- ZnSc₂SnN₄ in I4̄: mBJ calculated smallest direct gap 3.584 eV
- La3CuSnSe7 in P63, -2.4% biaxial strain in the (0001) plane: HSE06 calculated smallest direct gap 2.054 eV
- RuGa2 in Fddd: HSE06 calculated smallest direct gap 1.518 eV
- SrMgAsH in P3m1: HSE06 calculated smallest direct gap 3.010 eV
- ordered Sc₀.₄In₀.₂Al₀.₄N in R3m: GW (G₀W₀@r2SCAN) calculated smallest direct gap 2.959 eV
- ordered Hf₀.₅Ti₀.₅S₂ in P3̄m1, (0001) in-plane biaxial strain of +2.4%: HSE06+D3(BJ) calculated smallest direct gap 1.158 eV
- ordered ZnGa₀.₅Al₁.₅O₄ in R3̄m, (0001) in-plane biaxial strain of +2.4%: r2SCAN calculated smallest direct gap 3.954 eV
- ordered Cd₀.₆Mg₀.₄Se₀.₂Te₀.₈ in I4̄m2, external pressure of 4 GPa: r2SCAN+D3(BJ)-ATM+SOC calculated smallest direct gap 1.618 eV
- Ga₅Al₂As₄Sb₃ in R3m: HSE12s calculated smallest direct gap 0.348 eV
- RbK₂Bi in Fm3̄m: r2SCAN calculated smallest direct gap 0.765 eV
- ordered In₀.₇₅Al₀.₂₅As in P3m1, (0001) in-plane biaxial strain of -0.75%: HSE06 calculated smallest direct gap 0.836 eV, energy relative to the unstrained cell 1.292 meV/atom, mean in-plane stress, positive in tension -1.032 GPa
- PNO in Cc: GW (G₀W₀@r2SCAN) calculated smallest direct gap 8.367 eV
- AuScS₂ in R3̄m, with the lattice vectors of AuAlS₂: HSE06 calculated smallest direct gap 2.539 eV
- PbCdSe₂ in R3m, with the lattice vectors of PbHgSe₂: LDA calculated smallest direct gap 0.884 eV
- SrGeSO₆ in P312: DSH calculated smallest direct gap 7.851 eV
- LaGaOTe₂ in Pca2₁: HSE06 calculated smallest direct gap 1.327 eV